First-principles data

- W(100) [Im-3m]/CaO(100) [Fm-3m]: r²SCAN+rVV10 d_min (film–substrate) 2.34 angstrom, interface dipole potential step ΔV 3.72 eV
- YMg(100) [Pm-3m]/ZnS(100) [F-43m], fit 2: r²SCAN+rVV10 d_min (film–substrate) 2.54 angstrom, interface dipole potential step ΔV -2.67 eV
- Si4 Zr5 (P41212, tetragonal): r2SCAN meta-GGA formation energy per atom -1.0 eV atom⁻¹; vs measured: formation enthalpy = -195.3 kcal/mol, or -0.941 eV/atom (298 K)
- R-3m CaCN2(01-12) on P63mc GaN(11-20): r²SCAN+rVV10 with HSE06 band edges hole barrier from CaCN2 into GaN 0.215 eV, electron barrier from GaN into CaCN2 1.87 eV
- Pt3Te4(0001) [R-3m]/NaH(100) [Fm-3m]: r²SCAN+rVV10 with HSE06 band edges (remark: this method failed a lab check: a barrier's change between two metals on one substrate) ΦBn 4.03 eV, ΦBp 0.862 eV
- Ca2SnO4(101) [Pbam]/BaTiO3(11-20) [R3m] heterojunction: r²SCAN+rVV10 with HSE06 band edges hole barrier from Ca2SnO4 into BaTiO3 -0.632 eV, electron barrier from BaTiO3 into Ca2SnO4 0.177 eV
- weberite calcium pyroantimonate, partner: Ag(001): r²SCAN+rVV10 work of adhesion to Ag(001) (r2SCAN+rVV10) 0.80 J/m^2, adhesion-to-cohesion ratio for contact with silver (001) at the r²SCAN-rVV10 level 0.31, interface energy with Ag(001) (r2SCAN+rVV10) 2.15 J/m^2
- GaSb(100) [F-43m]/CuInTe2(001) [I-42d] heterojunction, fit 2: r²SCAN+rVV10 with HSE06 band edges hole barrier from GaSb into CuInTe2 0.104 eV, electron barrier from CuInTe2 into GaSb -0.112 eV
- a-Al2O3 with a Pd3Ti overlayer: r²SCAN with HSE06 band edges (remark: a learned potential made the glass; doubtful) ΦBp 3.84 eV
- Ru(0001) [P63/mmc]/La2O3(0001) [P-3m1]: r²SCAN+rVV10 with HSE06 band edges (remark: this method failed a lab check: a barrier's change between two metals on one substrate) ΦBn 2.31 eV, ΦBp 2.97 eV
- C49-TiSi2 deposited on BP(001): r2SCAN meta-GGA specific interface energy γi 1.20 J/m^2
- MgSiN2(010) [Pna21]/4H SiC(11-20) heterojunction: r²SCAN+rVV10 with HSE06 band edges hole barrier from MgSiN2 into SiC -1.91 eV, electron barrier from SiC into MgSiN2 0.540 eV